{"compound": "SnNiAu", "space_group": "P4/nmm", "method": "LDA", "DOS near EF (about ±0.2 eV) [states/eV per atom]": 0.618}
{"compound": "PdPtNb2", "space_group": "I4/mmm", "method": "LDA", "DOS near EF (about ±0.2 eV) [states/eV per atom]": 0.673, "mean Fermi velocity ⟨vF⟩ [10⁵ m/s]": 5.646}
{"compound": "VRuAuZn", "space_group": "F-43m", "method": "EV93", "DOS near EF (about ±0.2 eV) [states/eV per atom]": 0.983, "mean Fermi velocity ⟨vF⟩ [10⁵ m/s]": 2.389, "spin polarization near EF [%]": 41.13, "largest single-site spin moment (m_max) [Bohr magnetons]": 1.460}
{"compound": "Zn3Pt2La", "space_group": "P6/mmm", "system": "in the SrPt2Zn3 lattice", "method": "PBEsol", "DOS near EF (about ±0.2 eV) [states/eV per atom]": 0.487, "directionally averaged bare plasma frequency [eV]": 5.552, "basal-plane Drude plasma energy ħω_p [eV]": 3.925, "intraband plasma frequency ωp (E ∥ c) [eV]": 7.853, "⟨ρλ⟩ (orientational average) [10⁻¹⁶ Ω m²]": 12.45, "in-plane ρλ product [10⁻¹⁶ Ω m²]": 21.39}
{"compound": "AlRh2Si2", "space_group": "P-3m1", "system": "in the Ni2AlSi2 lattice", "method": "r²SCAN+rVV10", "DOS near EF (about ±0.2 eV) [states/eV per atom]": 0.176}
{"compound": "Zn4CuAu", "space_group": "C2/m", "method": "LDA", "DOS near EF (about ±0.2 eV) [states/eV per atom]": 0.236}
{"compound": "WCo3Al2", "space_group": "P4/mmm", "system": "+1.5% biaxial strain in the (001) plane", "method": "r²SCAN+rVV10", "DOS near EF (about ±0.2 eV) [states/eV per atom]": 0.442, "strain energy [meV/atom]": 7.174, "average of the two in-plane principal stresses (tension taken as positive) [GPa]": 6.262}
{"compound": "GeSbS3", "space_group": "R3m", "method": "LDA", "DOS near EF (about ±0.2 eV) [states/eV per atom]": 0.535}
{"compound": "MnPdLaGe2", "space_group": "I-4m2", "system": "+1% equibiaxial strain in (110)", "method": "PBEsol", "DOS near EF (about ±0.2 eV) [states/eV per atom]": 0.513, "spin polarization near EF [%]": -0.50, "largest single-site spin moment (m_max) [Bohr magnetons]": 3.399, "strain energy [meV/atom]": 1.994, "average of the two in-plane principal stresses (tension taken as positive) [GPa]": 1.679}
{"compound": "Sn2Cu2Mg", "space_group": "C2/m", "method": "LDA", "DOS near EF (about ±0.2 eV) [states/eV per atom]": 0.298}
{"compound": "KCO3", "space_group": "R-3c", "method": "TM", "remark": "doubtful: the average over energy may be far from the value at the Fermi level itself, and can even change the other way", "DOS near EF (about ±0.2 eV) [states/eV per atom]": 1.080}
{"compound": "LaIn", "space_group": "Cmcm", "method": "WC", "DOS near EF (about ±0.2 eV) [states/eV per atom]": 1.197, "mean Fermi velocity ⟨vF⟩ [10⁵ m/s]": 2.058}
{"compound": "PtGe4S2Se3", "space_group": "R3m", "method": "TASK", "DOS near EF (about ±0.2 eV) [states/eV per atom]": 0.366}
{"compound": "CuAu2Mg3", "space_group": "Cmmm", "method": "vdW-DF-cx", "DOS near EF (about ±0.2 eV) [states/eV per atom]": 0.270}
{"compound": "TiPtGe", "space_group": "P-62m", "method": "LAK", "DOS near EF (about ±0.2 eV) [states/eV per atom]": 0.492}
{"compound": "Mo2VNb", "space_group": "Imm2", "method": "LDA", "DOS near EF (about ±0.2 eV) [states/eV per atom]": 0.678, "mean Fermi velocity ⟨vF⟩ [10⁵ m/s]": 5.434}
{"compound": "Cu4NiAl", "space_group": "P4/mmm", "method": "LDA", "remark": "doubtful: it relaxed to a cell whose proportions differ from the given one's by over 8%", "DOS near EF (about ±0.2 eV) [states/eV per atom]": 0.444}
{"compound": "Ti2NbC2", "space_group": "C2/c", "method": "PBEsol", "DOS near EF (about ±0.2 eV) [states/eV per atom]": 0.495, "polycrystalline shear modulus in the Voigt-Reuss-Hill approximation [GPa]": 128.7, "aggregate Young's modulus Y (VRH) [GPa]": 317.2, "Poisson's ratio (Voigt–Reuss–Hill average)": 0.232, "polycrystalline longitudinal elastic wave velocity vl [km/s]": 7.999, "polycrystalline shear wave velocity [km/s]": 4.725}
{"compound": "La2Zn", "space_group": "Cmcm", "method": "optB86b-vdW", "DOS near EF (about ±0.2 eV) [states/eV per atom]": 1.040}
{"compound": "TaSnS3Te", "space_group": "P3m1", "method": "SCAN+rVV10", "DOS near EF (about ±0.2 eV) [states/eV per atom]": 0.572}
{"compound": "SnWS2Se2", "space_group": "Cm", "method": "HSE06", "DOS near EF (about ±0.2 eV) [states/eV per atom]": 0.240}
{"compound": "GaNi2Pt", "space_group": "P4/mmm", "method": "PBEsol", "DOS near EF (about ±0.2 eV) [states/eV per atom]": 0.896, "mean Fermi velocity ⟨vF⟩ [10⁵ m/s]": 2.562, "spin polarization near EF [%]": -27.32, "largest single-site spin moment (m_max) [Bohr magnetons]": 0.272}
{"compound": "InPd4Lu", "space_group": "F-43m", "system": "in the LuCu4In lattice", "method": "AM05", "DOS near EF (about ±0.2 eV) [states/eV per atom]": 0.495}
{"compound": "antiperovskite SnY3C", "system": "in the Y3PbC lattice", "method": "WC", "DOS near EF (about ±0.2 eV) [states/eV per atom]": 0.435}
{"compound": "GaCoBa2", "space_group": "R3m", "method": "r2SCAN", "DOS near EF (about ±0.2 eV) [states/eV per atom]": 1.192}
{"compound": "Al6TiLu", "space_group": "P4/mmm", "method": "r2SCAN", "DOS near EF (about ±0.2 eV) [states/eV per atom]": 0.330}
{"compound": "NbMoCo2", "space_group": "Cmmm", "method": "HSE06", "DOS near EF (about ±0.2 eV) [states/eV per atom]": 0.663, "mean Fermi velocity ⟨vF⟩ [10⁵ m/s]": 5.830}
{"compound": "Al3GaN2As2", "space_group": "P3m1", "system": "in the GaAl3N2P2 lattice", "method": "HSE06", "DOS near EF (about ±0.2 eV) [states/eV per atom]": 0.058}
{"compound": "Hf3TaC", "space_group": "Pm-3m", "method": "r2SCAN", "DOS near EF (about ±0.2 eV) [states/eV per atom]": 0.921}
{"compound": "RuNb2", "space_group": "P-3m1", "system": "in the Hf2Ru lattice", "method": "LDA", "DOS near EF (about ±0.2 eV) [states/eV per atom]": 0.566}
{"compound": "HfZrAsP", "space_group": "P63mc", "method": "HSE06", "DOS near EF (about ±0.2 eV) [states/eV per atom]": 0.188}
{"compound": "Rh4Ta3Hf", "space_group": "Cm", "system": "+0.8% equibiaxial strain in (001)", "method": "HSE06", "DOS near EF (about ±0.2 eV) [states/eV per atom]": 0.518}